Calculations on PrRu₂Si₂ (I4/mmm) with r2SCAN yield a permittivity at 633 nm (ε1) of 4.8 and a permittivity at 633 nm (ε2) of 17. Calculations on PtSnO₄ (P2/m) with r2SCAN yield an elastic constant (C46) of -17.7 GPa. Calculations on RbZnCl3 (Cmc21) with r2SCAN+rVV10 yield a volume of 27.4 Å³ per atom. Calculations on Cu₂AuAlS₄ (I-42m) with r2SCAN yield a mean Bader charge (Cu) of 0.64 e, a mean Bader charge (Au) of 0.28 e, a mean Bader charge (Al) of 2.32 e and a mean Bader charge (S) of -0.97 e. Calculations on Mn2Pd9Sn (P4/mmm) with r2SCAN yield a volume of 15.2 Å³ per atom. With r2SCAN, we obtain for YAuAl₄Si₂ (R-3m) a resistivity times mean free path along worst axis of 93.0 ×10⁻¹⁶ Ω m². Calculations on YMg₈Zn₄ (I4/mmm) with r2SCAN yield a unscreened plasma energy of free electrons of 4.79 eV, a least unscreened plasma energy over polarisations of 4.14 eV, a lowest plasmon of 11.82 eV, a plasmonic quality −ε1/ε2 at 633 nm of 0.80, a sunlight absorbed by an opaque piece of 25 % and a daylight through a 10 nm film of 15 %. With r2SCAN, we obtain for Ta6NbW2 (C2/m) a plasma frequency of 5.85 eV, a rms Fermi velocity of 4.81 ×10⁵ m/s, a resistivity times mean free path of 7.33 ×10⁻¹⁶ Ω m², a lowest plasma frequency of 4.75 eV, a highest plasma frequency of 7.29 eV and a resistivity times mean free path along best axis of 4.70 ×10⁻¹⁶ Ω m². With r2SCAN+rVV10, we obtain for MnCr2Te6 (C2/m) a nearest neighbours (Cr–Te) of 2.69 Å and a nearest neighbours (Mn–Te) of 2.69 Å. With r2SCAN, we obtain for SrZnSn(PO₄)₂ (P-1) an electron mass (at 5° from a) of 0.88 m_e, an electron mass (at 18° from b) of 11 m_e and an electron mass (at 18° from the normal to the ab plane) of 29 m_e. With r2SCAN+U, we obtain for o-TbMnO₃ an elastic constant (C11) of 226 GPa, an elastic constant (C12) of 152 GPa, an elastic constant (C13) of 111 GPa, an elastic constant (C22) of 301 GPa, an elastic constant (C23) of 130 GPa and an elastic constant (C33) of 272 GPa. Calculations on Ni₃Sn₂Se₂ (R-3m) with r2SCAN yield a states at Fermi level with spin-orbit coupling of 0.53 per eV per atom. With r2SCAN+rVV10, we obtain for Y₈CuTe₄Se₃ (R-3m) an interband ε2 (0.5 eV) of 40, an interband ε2 (0.75 eV) of 35, an interband ε2 (1 eV) of 21, an interband ε2 (1.25 eV) of 13, an interband ε2 (1.5 eV) of 8.5 and an interband ε2 (2 eV) of 5.0. With r2SCAN, we obtain for Ta₄Nb₄Pt (I4/mmm) a permittivity at 633 nm (ε1) of -8.1 and a permittivity at 633 nm (ε2) of 25. With r2SCAN, we obtain for ZrVAl₆ (P4/mmm) a bulk modulus of 119 GPa. Calculations on BaPtIn (C2/m) with r2SCAN yield a field gradient Vzz (Ba) of -7.17 ×10²¹ V/m², a field gradient's asymmetry (Ba) of 0.03, a quadrupole coupling size (Ba) of 40.9 MHz, a highest NQR line (Ba) of 20.5 MHz, a field gradient Vzz (In) of 12.6 ×10²¹ V/m² and a field gradient's asymmetry (In) of 0.64. With r2SCAN, we obtain for VFeB (Pmma) a calculated band gap of 0.00 eV. Calculations on Rb₂CrNpSe₄ (P2/m) with r2SCAN+rVV10 yield a site moments (Cr) of 3.22 μB and a site moments (Np) of 3.60 μB. Calculations on Ca₂Rh₃CuSb₄ (P-4m2) with r2SCAN yield a density of 7.29 g/cm³. With r2SCAN, we obtain for WRhPt₂ (Pmmn) a calculated band gap of 0.00 eV. Calculations on CmSi₂ (I4₁/amd) with r2SCAN yield a largest spin moment within a sphere of 6.79 μB. With r2SCAN+rVV10, we obtain for SnAs₂ (Pa-3) a colour CIELAB (L*) of 77, a colour CIELAB (a*) of 2, a colour CIELAB (b*) of 0.00 and a colour CIELAB (C*) of 3. Calculations on Tm2Al3Si2 (C2/m) with r2SCAN yield an elastic constant (C46) of 1.5 GPa. Calculations on Hf₂Mn₃Ru (P6₃/mmc) with r2SCAN yield a calculated band gap with spin-orbit coupling of 0.00 eV.